First-principles data

r2SCAN predicts that YNiGe2 (Cmcm) has a percent change of axes for 1 percent of volume (a) of 0.43, a percent change of axes for 1 percent of volume (b) of 0.17 and a percent change of axes for 1 percent of volume (c) of 0.39.

r2SCAN predicts that GaAlN2 (Pmc2_1) has a percent change of axes for 1 percent of volume (a) of 0.33, a percent change of axes for 1 percent of volume (b) of 0.33 and a percent change of axes for 1 percent of volume (c) of 0.34.

r2SCAN gives ZrRhSn (P-62c) a percent change of axes for 1 percent of volume (a) of 0.27 and a percent change of axes for 1 percent of volume (c) of 0.47.

r2SCAN gives BaTi6O13 (P-1) a percent change of axes for 1 percent of volume (a) of 0.37, a percent change of axes for 1 percent of volume (b) of 0.33 and a percent change of axes for 1 percent of volume (c) of 0.37.

r2SCAN predicts that YZrN2 (R-3m) has a percent change of axes for 1 percent of volume (a) of 0.34 and a percent change of axes for 1 percent of volume (c) of 0.32.

r2SCAN predicts that ZrAl8C7 (R-3m) has a percent change of axes for 1 percent of volume (a) of 0.33 and a percent change of axes for 1 percent of volume (c) of 0.35.

r2SCAN+rVV10 predicts that Nb2Te3 (C2/m) has a percent change of axes for 1 percent of volume (a) of 0.55, a percent change of axes for 1 percent of volume (b) of 0.09 and a percent change of axes for 1 percent of volume (c) of 0.12.

r2SCAN predicts that Cu3AsO4 (I-42m) has a percent change of axes for 1 percent of volume (a) of 0.34 and a percent change of axes for 1 percent of volume (c) of 0.32.

r2SCAN gives Sr4PtO6 (R-3c) a percent change of axes for 1 percent of volume (a) of 0.37 and a percent change of axes for 1 percent of volume (c) of 0.26.

r2SCAN+rVV10 gives BaAl2S4 (Cccm) a percent change of axes for 1 percent of volume (a) of 0.19, a percent change of axes for 1 percent of volume (b) of 0.42 and a percent change of axes for 1 percent of volume (c) of 0.39.

r2SCAN gives MgGaCrS4 (Imma) a percent change of axes for 1 percent of volume (a) of 0.35, a percent change of axes for 1 percent of volume (b) of 0.35 and a percent change of axes for 1 percent of volume (c) of 0.30.

r2SCAN+rVV10 predicts that ZnIn2Se4 (I-4) has a percent change of axes for 1 percent of volume (a) of 0.33 and a percent change of axes for 1 percent of volume (c) of 0.35.

r2SCAN predicts that Fe2Ni (Cmcm) has a percent change of axes for 1 percent of volume (a) of 0.30, a percent change of axes for 1 percent of volume (b) of 0.41 and a percent change of axes for 1 percent of volume (c) of 0.28.

r2SCAN predicts that barite-type BaSeO4 has a percent change of axes for 1 percent of volume (a) of 0.25, a percent change of axes for 1 percent of volume (b) of 0.43 and a percent change of axes for 1 percent of volume (c) of 0.32.

r2SCAN gives BaPr2CuO5 (P4/mbm) a percent change of axes for 1 percent of volume (a) of 0.35 and a percent change of axes for 1 percent of volume (c) of 0.30.

r2SCAN predicts that DySnGe (Cmcm) has a percent change of axes for 1 percent of volume (a) of 0.17, a percent change of axes for 1 percent of volume (b) of 0.57 and a percent change of axes for 1 percent of volume (c) of 0.26.

r2SCAN gives SrIrTeO6 (P312) a percent change of axes for 1 percent of volume (a) of 0.15 and a percent change of axes for 1 percent of volume (c) of 0.70.

r2SCAN+rVV10 gives Ga2CrS4 (P-1) a percent change of axes for 1 percent of volume (a) of 0.18, a percent change of axes for 1 percent of volume (b) of 0.23 and a percent change of axes for 1 percent of volume (c) of 0.57.

r2SCAN predicts that Ba5Au2O8 (I4/mmm) has a percent change of axes for 1 percent of volume (a) of 0.31 and a percent change of axes for 1 percent of volume (c) of 0.38.

r2SCAN+U predicts that ZnV2O4 (I4_1/a) has a percent change of axes for 1 percent of volume (a) of 0.34 and a percent change of axes for 1 percent of volume (c) of 0.32.

r2SCAN gives GdTa3O9 (P2_1/m) a percent change of axes for 1 percent of volume (a) of 0.33, a percent change of axes for 1 percent of volume (b) of 0.30 and a percent change of axes for 1 percent of volume (c) of 0.37.

r2SCAN predicts that ScGa (Cmcm) has a percent change of axes for 1 percent of volume (a) of 0.40, a percent change of axes for 1 percent of volume (b) of 0.29 and a percent change of axes for 1 percent of volume (c) of 0.31.

r2SCAN predicts that tetragonal Ba2YCu3O6 has a percent change of axes for 1 percent of volume (a) of 0.18 and a percent change of axes for 1 percent of volume (c) of 0.64.

r2SCAN+rVV10 gives Se2S (C2) a percent change of axes for 1 percent of volume (a) of 0.47, a percent change of axes for 1 percent of volume (b) of 0.59 and a percent change of axes for 1 percent of volume (c) of -0.07.